Simulation summary

compound & system & theory & remark & absolute height of the 1st of 3 peaks in the oxygen K-edge absorption spectrum [Mb] & peak absorption cross section at the oxygen K edge (2nd peak out of 3) [Mb] & O K-edge NEXAFS cross section at the 3rd of 3 maxima [Mb] \\
\hline
amorphous InGaZnO_x (In/Ga/Zn molar ratio 3/2/1) & O atom (neighbours Ga at 1.85 Å (which has 4 O), Zn at 1.92 Å (5 O), In at 2.39 Å (5 O), In at 2.43 Å (6 O)), defect-free, quenched sample 8, 1 eV broadening, energy scale calibrated to ZnO's measured peak & LAK with a full core hole on r²SCAN geometries & not checked against measurements; a learned potential made the glass & 0.82 & 0.79 & 0.77 \\
amorphous In-Ga-O with In:Ga = 2:1 & O atom (of a hydroxyl; neighbours In at 2.23 Å (which has 6 O), In at 2.26 Å (5 O); H at 0.971 Å; 0.97 Å from the defect) at interstitial H (charge +1; as a hydroxyl; nearest metals In at 2.6 Å, In at 2.6 Å, In at 2.8 Å, Ga at 2.8 Å and Ga at 3.0 Å), 1 eV broadening, energy scale calibrated to ZnO's measured peak & r²SCAN with half a core hole & not checked against measurements; a learned potential made the glass & 0.64 & 1.50 & 0.41 \\